Computed values

| formula | space group | theory | volume [Å^3/atom] |
|---|---|---|---|
| Bi3SbTe2Se4 | R3m | r2SCAN+rVV10 | 30.4 |